CH3CH(CH3)OH adsorbed on the Ru(0001) surface at an ethylbenzene precoverage of 1.3 nm⁻² (1.59 nm² cell, PhEt: ethylbenzene) was studied in rev-vdW-DF2, where its d_min(O–Ru), adsorbate O to surface Ru equals 2.33 angstrom, its longest C-C bond length in the adsorbate equals 1.52 angstrom and its intra-adsorbate C–O bond length equals 1.46 angstrom.
the enol tautomer of acetylacetone on pristine RuO2(110) (molecularly adsorbed at 0.85 per nm²) was studied in r2SCAN+rVV10 (remark: the slab's magnetism is unchecked; the slab's magnetism is probably much exaggerated; at best metastable, as a reacted form is lower in r2SCAN+rVV10), where its d_min(O_ads-Ru_surf) equals 2.08 angstrom, its d_min(C_ads-O_surf) equals 1.36 angstrom, its maximum change in C–C bond length upon adsorption equals 0.258 angstrom, its largest change in C–O bond distance upon adsorption equals 0.190 angstrom and its largest change in O–H bond distance upon adsorption equals -0.069 angstrom.